monoclinic Ce₅Hf₂O₁₂ (C2/m) by HSE06 → maximum magnitude of the atomic-sphere moment μ(Ce) 0.94 μB
monoclinic Cr₂CuO₁₄P₄ (P2₁/c) by HSE06 → maximum magnitude of the atomic-sphere moment μ(Cr) 2.42 μB, maximum magnitude of the atomic-sphere moment μ(Cu) 0.77 μB
orthorhombic CsO₂Pt (Cmcm) by HSE06 → maximum magnitude of the atomic-sphere moment μ(Pt) 0.32 μB, maximum magnitude of the atomic-sphere moment μ(O) 0.24 μB
monoclinic Cl₃MoS (C2/c) by HSE06 → maximum magnitude of the atomic-sphere moment μ(Mo) 1.16 μB
tetragonal CoO₂Rb (I-42d) by HSE06 → maximum magnitude of the atomic-sphere moment μ(Co) 2.84 μB
monoclinic CuF₉K₃Zn₂ (C2/m) by HSE06 → maximum magnitude of the atomic-sphere moment μ(Cu) 0.83 μB
orthorhombic CaFeMg₁₄O₁₆ (Pmmm) by HSE06 → maximum magnitude of the atomic-sphere moment μ(Fe) 3.37 μB
monoclinic AgC₄Cd₃O₁₂ (C2) by HSE06 → maximum magnitude of the atomic-sphere moment μ(Ag) 0.40 μB, maximum magnitude of the atomic-sphere moment μ(O) 0.11 μB
Rb2Mn3Br8 (R-3m) by HSE06 → maximum magnitude of the atomic-sphere moment μ(Mn) 4.57 μB
monoclinic Cl₅CoCu₂ (Cm) by HSE06 → maximum magnitude of the atomic-sphere moment μ(Co) 2.62 μB, maximum magnitude of the atomic-sphere moment μ(Cu) 0.35 μB, maximum magnitude of the atomic-sphere moment μ(Cl) 0.12 μB
Sr4CoRe2O12 (R-3m) by HSE06 → maximum magnitude of the atomic-sphere moment μ(Co) 2.64 μB
rhombohedral CaFeO₁₂P₃Sn (R3c) by HSE06 → maximum magnitude of the atomic-sphere moment μ(Fe) 4.08 μB
tetragonal CaMg₆MnO₈ (P4/mmm) by HSE06 → maximum magnitude of the atomic-sphere moment μ(Mn) 4.21 μB
trigonal AlCaO₆Os (P-31c) by HSE06 → maximum magnitude of the atomic-sphere moment μ(Os) 0.44 μB
orthorhombic lanthanum manganite (LaMnO₃) (Pnma) by HSE06 (remark: The relaxation evened out unequal bonds, which can close an insulator's gap, so this zero is probably false) → maximum magnitude of the atomic-sphere moment μ(Mn) 3.51 μB; vs expt.: ordered moment = 3.7 μB (orthorhombic, for Mn, 4.2 K)
SmYbSe3 (Cmcm) by HSE06 (remark: 4f moments left out) → maximum magnitude of the atomic-sphere moment μ(Yb) 0.95 μB